Crystal, Space group, Case, Functional, Remark, Result
LuBa3Sb2O9, #71, "gap: G0W0, wavelength: 311, thickness: 500", "r2SCAN with independent particles and G0W0's gap, where absorption reaches 1 per μm", "by direct transitions alone, 0.14 eV above the indirect gap", photon energy at which the absorption coefficient reaches 1 μm⁻¹ 3.50 eV
TiThBr8, #8, -, "r2SCAN+rVV10 with independent particles and HSE06's gap, where absorption reaches 1 per μm", "by direct transitions alone, 0.26 eV above the indirect gap", photon energy at which the absorption coefficient reaches 1 μm⁻¹ 3.33 eV
PbCl2-type ThS2, -, -, "an independent-particle absorption spectrum (r2SCAN+rVV10, shifted to HSE06's gap)", -, photon energy at which the absorption coefficient reaches 1 μm⁻¹ 2.68 eV; independent-particle electronic dielectric constant 8.14; polarization anisotropy of the absorption onset 0.30 eV; calculated offset of the absorption edge above Eg 0.92 eV
chalcopyrite GaCuTe2, #122, -, "r2SCAN+rVV10 with independent particles and HSE06's gap, where absorption reaches 1 per μm", -, photon energy at which the absorption coefficient reaches 1 μm⁻¹ 1.45 eV
Rb2Te2, #55, -, "r2SCAN+rVV10 with independent particles and HSE06's gap, where absorption reaches 1 per μm", "by direct transitions alone, 0.59 eV above the indirect gap", photon energy at which the absorption coefficient reaches 1 μm⁻¹ 2.23 eV
UBa2O2Cl2F4, #12, -, "an independent-particle absorption spectrum (r2SCAN, shifted to HSE06's gap)", "by direct transitions alone, 1.14 eV above the indirect gap", photon energy at which the absorption coefficient reaches 1 μm⁻¹ 4.03 eV
SnO, #198, -, "r2SCAN with independent particles and optB86b-vdW's gap, where absorption reaches 1 per μm", "by direct transitions alone, 0.03 eV above the indirect gap", photon energy at which the absorption coefficient reaches 1 μm⁻¹ 2.12 eV
Pt3Rb2S4, #69, -, "r2SCAN+rVV10 with independent particles and HSE06's gap, where absorption reaches 1 per μm", "by direct transitions alone, 0.20 eV above the indirect gap", photon energy at which the absorption coefficient reaches 1 μm⁻¹ 2.57 eV